{"formula": "Ac2FeAlO6", "sg": "P4/nbm, tetragonal", "xc": "harmonic phonons (r2SCAN+U, with PBEsol+U's Born charges)", "lowest ω_opt(Γ) (r2SCAN+U, < 0 if imaginary) [cm^-1]": 58, "r2SCAN+U maximum zone-center phonon frequency without the nonanalytic correction [cm^-1]": 713, "lowest phonon frequency at cell-doubling wave vectors (r2SCAN+U, negative if imaginary) [cm^-1]": 35, "imaginary soft-mode frequency from r2SCAN with a Hubbard U correction (most negative value, 0 if none) [cm^-1]": 0, "highest r2SCAN+U phonon frequency [cm^-1]": 713, "average vibrational frequency from r2SCAN with a Hubbard U correction [cm^-1]": 325}
{"formula": "molybdenum(IV) fluoride (MoF4)", "sg": "I4/m, tetragonal", "xc": "harmonic phonons (r2SCAN+U+rVV10, with PBEsol+U's Born charges)", "lowest ω_opt(Γ) (r2SCAN+U, < 0 if imaginary) [cm^-1]": 64, "r2SCAN+U maximum zone-center phonon frequency without the nonanalytic correction [cm^-1]": 728, "lowest phonon frequency at cell-doubling wave vectors (r2SCAN+U, negative if imaginary) [cm^-1]": 37, "imaginary soft-mode frequency from r2SCAN with a Hubbard U correction (most negative value, 0 if none) [cm^-1]": 0, "highest r2SCAN+U phonon frequency [cm^-1]": 744, "average vibrational frequency from r2SCAN with a Hubbard U correction [cm^-1]": 298}
{"formula": "BaU2O6", "sg": "P4/mmm, tetragonal", "xc": "harmonic phonons (r2SCAN+U, with PBEsol+U's Born charges)", "lowest ω_opt(Γ) (r2SCAN+U, < 0 if imaginary) [cm^-1]": 78, "r2SCAN+U maximum zone-center phonon frequency without the nonanalytic correction [cm^-1]": 730, "lowest phonon frequency at cell-doubling wave vectors (r2SCAN+U, negative if imaginary) [cm^-1]": 26, "imaginary soft-mode frequency from r2SCAN with a Hubbard U correction (most negative value, 0 if none) [cm^-1]": 0, "highest r2SCAN+U phonon frequency [cm^-1]": 810, "average vibrational frequency from r2SCAN with a Hubbard U correction [cm^-1]": 261}
{"formula": "SrAcFeTaO6", "sg": "P21, monoclinic", "xc": "harmonic phonons (r2SCAN+U, with PBEsol+U's Born charges)", "lowest ω_opt(Γ) (r2SCAN+U, < 0 if imaginary) [cm^-1]": 65, "r2SCAN+U maximum zone-center phonon frequency without the nonanalytic correction [cm^-1]": 781, "lowest phonon frequency at cell-doubling wave vectors (r2SCAN+U, negative if imaginary) [cm^-1]": 41, "imaginary soft-mode frequency from r2SCAN with a Hubbard U correction (most negative value, 0 if none) [cm^-1]": 0, "highest r2SCAN+U phonon frequency [cm^-1]": 781, "average vibrational frequency from r2SCAN with a Hubbard U correction [cm^-1]": 298}
{"formula": "NaV(SO4)F2", "sg": "P21/c, monoclinic", "xc": "harmonic phonons (r2SCAN+U, with PBEsol+U's Born charges)", "lowest ω_opt(Γ) (r2SCAN+U, < 0 if imaginary) [cm^-1]": 34, "r2SCAN+U maximum zone-center phonon frequency without the nonanalytic correction [cm^-1]": 1253, "lowest phonon frequency at cell-doubling wave vectors (r2SCAN+U, negative if imaginary) [cm^-1]": 17, "imaginary soft-mode frequency from r2SCAN with a Hubbard U correction (most negative value, 0 if none) [cm^-1]": 0, "highest r2SCAN+U phonon frequency [cm^-1]": 1276, "average vibrational frequency from r2SCAN with a Hubbard U correction [cm^-1]": 421}
{"formula": "calcite-type vanadium(III) borate", "sg": "R-3c, rhombohedral", "xc": "harmonic phonons (r2SCAN+U, with PBEsol+U's Born charges)", "lowest ω_opt(Γ) (r2SCAN+U, < 0 if imaginary) [cm^-1]": 249, "r2SCAN+U maximum zone-center phonon frequency without the nonanalytic correction [cm^-1]": 1214, "lowest phonon frequency at cell-doubling wave vectors (r2SCAN+U, negative if imaginary) [cm^-1]": 157, "imaginary soft-mode frequency from r2SCAN with a Hubbard U correction (most negative value, 0 if none) [cm^-1]": 0, "highest r2SCAN+U phonon frequency [cm^-1]": 1346, "average vibrational frequency from r2SCAN with a Hubbard U correction [cm^-1]": 557}